With r²SCAN+rVV10, we obtain for a shorted capacitor of tetragonal (P4mm) PbTiO3 (001) between RuO2-ended SrRuO3(001) electrodes (17 cation planes thick, ending in PbO, cubic perovskite SrRuO3 strained to fit the film, abrupt single-domain model, with La in place of all the outermost cations at its top interface, polarized away from the top interface) (remark: the same calculation in HSE06 missed its lab check; sensitive to spin; carriers spilled into the film in r2SCAN+rVV10, so barriers and fields reflect a pinned band edge, not the interface) an electron Schottky barrier height with polarization pointing away from the interface of 0.79 eV, a φBn at the interface where P points from the film into the electrode of -0.07 eV, a hole injection barrier at the electrode from which the polarization points away of 1.22 eV and a depth of the valence-band maximum below the electrode Fermi level (P toward the interface) of 2.08 eV.
With rev-vdW-DF2//r²SCAN+rVV10, we obtain for the reaction O-H* + GeI4 → O-GeI3* + HI (first ligand exchange) on hydroxylated monoclinic HfO2(-111), with 2.3 terminal OH and 2.3 bridging OH per nm² (1.31 nm² cell) (remark: r2SCAN+rVV10 missed its lab check on barriers; the saddle may be that of another motion) an energy barrier, largest rise from a minimum to a saddle point of 0.39 eV, an E(TS) − E(separated reactants) of -0.52 eV, a ΔE‡_rev (from an intermediate) of 0.39 eV and an overall energy barrier including desorption (largest rise from any state to a subsequent one) of 0.72 eV.
Calculations on the aqueous equilibrium [Bi(C2HO4)(H2O)6]²⁺ ⇌ [Bi(C2O4)(H2O)6]⁺ + H⁺ (ligand, in any protonation state: oxalate) with ωB97M-V/SMD//B3LYP-D4 with 12 explicit outer waters (remark: this method missed its lab check; the method's mean absolute error on like measurements is 1.6 log units) yield an acidity constant pK_a at 25 °C of -3.0 and a ΔrG° at 25 °C of -17.0 kJ mol⁻¹.
Calculations on Mn on Ga's site next to Sc on Ga's site in wurtzite GaN (P63mc) (charge 0, spin 2, about Cs symmetry, nucleus: Mn with 4 N at 1.92 to 2.04 Å, part of the defect and with the most spin) with DFT-HSE06 (remark: not checked against measurements) yield a ⁵⁵Mn NQCC (eQV_zz/h) of 60.5 MHz and a ηQ of 0.82.
With r²SCAN molecular dynamics, we obtain for one impact of a neutral 15 eV Ar atom on bare Ru(0001) surface (normal incidence, impact parameters 0.77 Å to top-layer Ru and 1.30 Å to Ru at depth 2.0 Å, slab at 0 K, depth measured from the topmost host atom, positive inward) (remark: one trajectory, not a mean) an Ek(slab) after 64.8 fs of 3.20 eV, an Ek(slab) after 76.3 fs of 3.70 eV, an Ek(slab) after 87.5 fs of 2.94 eV, an Ek(slab) after 109.7 fs of 2.47 eV, an Ek(slab) after 120.8 fs of 2.58 eV and an Ek(slab) after 162.4 fs of 4.41 eV.
Calculations on an N atom (in C11H24N3Zr; bonded to H, 2 C and Zr) of reacted ZrCp(NMe2)3 (turned into C11H24N3Zr (with H from the slab, on O)) on Si₀.₅Ge₀.₅(100) with Si–OH and Ge–H on every dimer, alternating sides along the dimer row (surface concentration Γ = 0.82 nm⁻²) with r²SCAN ΔSCF on r²SCAN+rVV10 geometries (remark: not checked against measurements; one random arrangement of the alloy; other products may be lower) yield a N 1s core-level binding-energy shift relative to N bonded to 2 C and Zr in gaseous ZrCp(NMe2)3, averaged over 3 such atoms of 1.66 eV, an initial-state part of the N 1s shift (relative to N bonded to 2 C and Zr in gaseous ZrCp(NMe2)3, a mean over 3 such atoms) of 2.13 eV and a final-state (screening) part of the N 1s shift (relative to N bonded to 2 C and Zr in gaseous ZrCp(NMe2)3, a mean over 3 such atoms) of -0.47 eV.
Calculations on the band of the symmetric Si-C stretch of CH3 bonded to Si (one mode per cell) at the reacting site before the step O-SiMe3* + AlMe3 → O-AlMe2* + SiMe4 (earlier: SiMe3(NMe2) binds at O-H and loses NMe2 as HNMe2) on hydroxylated α-Al2O3(0001), with 15.3 bridging OH per nm² (1.4 nm² cell) with DFT-PBEsol (remark: not checked against measurements; rough, from few k-points) yield an infrared intensity per cell, sum of the two in-plane polarizations of 46 km/mol.
Calculations on Ca on Y's site next to Ge on Y's site in cubic Y2O3 (Ia-3) (charge +2, spin 1, on the Y site with 6 O at a mean 2.28 Å and the Y site with 6 O at a mean 2.28 Å, about C1 symmetry, nucleus: O with 1 Ge at 1.78 Å, 2 Y at 2.46 to 2.64 Å and 1 Ca at 2.68 Å, 3.08 Å from the atom with the most spin) with DFT-HSE06 yield an isotropic hyperfine interaction with the oxygen-17 nucleus of -3.48 MHz, a ¹⁷O dipolar hyperfine coupling T (A∥ = a_iso + 2T) of -4.12 MHz, a CQ(¹⁷O) of -6.20 MHz, a ηQ of 0.08, a ∫(ρ↑ − ρ↓) dV over the atom's Voronoi cell of 0.061 electrons and a local s-channel spin population (PAW-sphere projection) of 0.001 electrons.
With DFT-r2SCAN, we obtain for Mg-doped GaAlAs₂ (P-4m2, 3.12% of Al sites substituted, 3.4×10²⁰ cm⁻³) (neutral dopants arranged periodically in an ordered alloy, fixed undoped r2SCAN cell, without spin-orbit interaction) (remark: not checked against measurements) a conduction band energy at the Γ point with respect to the CBM in the pristine host of 0.074 eV, a Δ(EΓ − Ec) of the Γ conduction valley on doping of -0.003 eV, an energy of the electron valley a fraction 0.94 from Γ toward M, referenced to the CBM, undoped host of 0.304 eV and a doping-induced change in the separation from the CB minimum of the conduction valley at 0.94 along Γ→M of 0.005 eV.
With DFT-r2SCAN, we obtain for NbC (niobium carbide) (Fm-3m) ((110)[1-10] shear loading, all other σij = 0) (remark: past the first instability in r2SCAN) a relative volume change at 10.5% shear strain of 1.7 %, a relative volume change at 14% shear strain of 2.9 %, a relative volume change at 17.5% shear strain of 4.5 %, a relative volume change at 21% shear strain of 6.2 %, a relative volume change at 24.5% shear strain of 8.0 % and a relative volume change at 28% shear strain of 9.8 %.
Calculations on a Si atom (in SiH3; bonded to 3 H, and to Al of the surface) of the adsorbed product of the step SiH4 → SiH3* + H* on pristine Al(111) (surface concentration Γ = 0.91 nm⁻²) with r²SCAN ΔSCF on r²SCAN+rVV10 geometries (remark: its lab check passed, but had no case like this; the product may have lower forms) yield a Si 2p3/2 binding energy (referenced to the Fermi level, calibrated to one measured line) of 99.20 eV.
Calculations on polar orthorhombic (Pca21) ZrO2 with Zn on 6.25% of the cation sites and W on 6.25% of the cation sites (stress-free, one quasi-random Zr28Zn2W2O64 cell) with DFT (LDA) yield a ⟨ε^S⟩, static relative permittivity of 26.0, a long-axis (a) static dielectric constant, strain-clamped of 22.1, an εb at fixed strain (static) of 28.4 and a static dielectric constant along the polar c axis at fixed strain of 27.4.
Calculations on the gas-phase reaction Rh(iPr-amd)3 → Rh(iPr-amd)2 + iPr-amd (iPr-amd: N,N'-diisopropylacetamidinato) with a collision-limit estimate on ωB97M-V//PBE0-D3(BJ) (remark: not checked against measurements) yield a log10 k∞ (s⁻¹), upper bound, 300 °C of -1.4 and a log10 k∞ (s⁻¹), upper bound, 400 °C of 2.3.
With RPBE//rev-vdW-DF2, we obtain for the elementary step SiH₂I₂* → SiH₂I* + I* on CoSi(100) (Co/Si termination) precovered with 1.9 ethylcyclopentadienyl (EtCp) per nm² (slab cell with a surface area of 1.56 nm²) (remark: the barrier may be too low, as DFT didn't follow the whole path; the clean surface's cell may differ in width) a transition-state energy relative to that on the clean surface, both referenced to the gas phase of 0.96 eV.
With r²SCAN ΔSCF on r²SCAN+rVV10 geometries, we obtain for a Cl atom (bonded to P; one of 3 alike) of intact adsorbed PCl3 on adsorbate-free (111) surface of CoSi₂ with Si/Co/Si as its top three atomic layers (surface concentration Γ = 0.91 nm⁻²) (remark: not checked against measurements; at best metastable, as a reacted form is lower) a ΔBE(Cl 2p3/2) vs. Cl bonded to P in PCl₃(g) (adsorbate-free surface work function Φ added) of -2.09 eV, a Cl 2p3/2 BE shift, initial-state part (adsorbate-free surface WF added, reference: Cl bonded to P in gas-phase PCl₃) of 0.29 eV and an electronic relaxation part of the work-function-corrected chlorine 2p3/2 XPS shift vs. Cl attached to P in PCl₃ vapour (Φ of the adsorbate-free surface added) of -2.38 eV.
Calculations on a surface W atom (bonded to 10 W, and to Al of the adsorbate; level with the adsorbate-free surface's top heavy atom; one of 3 alike) beside the adsorbed product of the step AlMe* → Al* + Me* (earlier: AlMe3 monomer dissociates at its bond to Me, then the fragment gives Me to the face) on bare W(110) (coverage 0.88 per nm²) with r²SCAN ΔSCF on r²SCAN+rVV10 geometries (remark: its lab check passed, but had no case like this; the product may have lower forms) yield a W 4f7/2 binding energy (referenced to the Fermi level, calibrated to one measured line) of 30.96 eV, a ΔBE(W 4f7/2) vs. the substrate peak of -0.43 eV, an initial-state part of BE(W 4f7/2) − BE(substrate W 4f7/2) of -0.35 eV and a final-state term of ΔEB(W 4f7/2) relative to the substrate peak of -0.08 eV.
Calculations on a 6-layer stack of BN in Ab Ca Ab Ca Ab Bc stacking (sites lettered from the bottom, anions in capitals) with rev-vdW-DF2 (remark: not checked against measurements) yield a lattice constant (fixed at the monolayer value) of 2.509 Å, an electrostatic potential step Δφ across the slab (vacuum above minus below) of 141.1 mV and an out-of-plane 2D polarization (positive upward) of 1.249 pC/m.
Calculations on an O atom (of a hydroxyl; neighbours Ga at 1.91 Å (which has 5 O), Zn at 1.91 Å (4 O); H at 0.977 Å; 0.98 Å from the defect) at interstitial H (charge -1; as a hydroxyl; nearest metals Ga at 2.3 Å, Zn at 2.4 Å, Ga at 2.6 Å, Ga at 3.1 Å and Zn at 3.2 Å) in amorphous Ga-Zn oxide (Ga:Zn = 5:1) with LAK ΔSCF on r²SCAN geometries (remark: a learned potential made the glass; metals trap two of the electrons; without the cell's charged background, about 0.2 eV higher per unit of positive charge) yield a XPS chemical shift ΔEb of the O 1s level relative to its mean in the defect-free film of 0.96 eV.
With r²SCAN ΔSCF on r²SCAN+rVV10 geometries, we obtain for a surface Al atom (bonded to 3 N and F; 1.8 Å below the adsorbate-free surface's top heavy atom) beside reacted SiH2Cl2 (split into ClH2Si (on Al and F) and Cl (on Al)) on AlN(0001), with three F for every four top Al atoms (coverage 1.00 per nm²) (remark: its lab check passed, but had no case like this; the slab has an unscreened polarization field; the slab's own field lowers the top's lines by roughly 0.55 eV against the substrate's; other products may be lower) a ΔBE(Al 2p3/2) vs. the substrate peak of 0.86 eV and an initial-state part of BE(Al 2p3/2) − BE(substrate Al 2p3/2) of 0.60 eV.
Calculations on cleavage of the Si–O bond by the oxygen atom of NH₂OH in a SiF₃-OSiH₃ cluster representing SiO₂ in water (1 M etchant, 3 more waters treated explicitly, associative channel) with ωB97M-V/SMD//B3LYP-D4 (remark: this method missed its lab check; the change with temperature is unreliable) yield a largest free energy barrier at 80 °C measured from the reactants or any preceding minimum of 39.9 kJ mol⁻¹ and a per-bond log10 TST rate (rate in s⁻¹) for 1 M etchant at T = 80 °C of 7.0.
Calculations on In_5 cluster on the clean GaAs(110) surface (putative global minimum, unreacted with the surface) with rev-vdW-DF2 (remark: the same calculation in r2SCAN+rVV10 missed its lab check; a larger cell may hold a lower, longer shape) yield a binding energy per atom relative to isolated adatoms (positive = bound) of 0.29 eV, a detachment energy of one atom to an isolated adatom of 0.35 eV, a cluster binding energy per atom with respect to atoms in vacuum (> 0 if bound) of 2.20 eV and a fragmentation energy into adsorbed clusters of 3 and 2 atoms of 0.54 eV.
Calculations on a polar tetragonal (P4mm) PbZr₀.₅Ti₀.₅O₃(001) slab between the (001) faces of two short-circuited chromium electrodes (16 cation planes thick, ending in (Zr,Ti)O2 below and PbO above, ordered alloy, bcc Cr strained to fit the film, abrupt single-domain model, polarized toward the top interface) with LDA on r²SCAN+rVV10 geometries (remark: not checked against measurements; sensitive to spin; a band edge may be pinned at the Fermi level) yield a normal component of the electric field within the film (negative if directed against the polarisation) of -0.4 MV/cm.
With DFT-r2SCAN, we obtain for C on Si's site near the interface of nitrided SiO2 on the polar faces of 4H-SiC (1.9 Å into the amorphous SiO2 from interface 2, the C face, (000-1), of 4H-SiC against nitrided SiO2, at a site bonded to 4 O) (remark: one site in one model; the same calculation in HSE06 missed its lab check) a defect effective U parameter centered on charge state +1 of 0.31 eV.
With DFT-r2SCAN, we obtain for germanium-doped R3m InGaZnO₄ with a dopant concentration of 3.1×10²¹ cm⁻³ (25% of the zinc sites) (crystal with Ga and Zn in separate layers, periodic array of neutral dopants, at the undoped r2SCAN lattice, a competing form, site symmetry 3m) (remark: not checked against measurements) an energy relative to the preferred form with site symmetry m of 0.54 eV, an average distance from Ge to its nearest neighbors of 1.855 Å, a shortest Ge nearest-neighbor distance of 1.847 Å, a maximum nearest-neighbour distance of Ge of 1.857 Å and a Ge displacement from the substitutional site of 0.01 Å.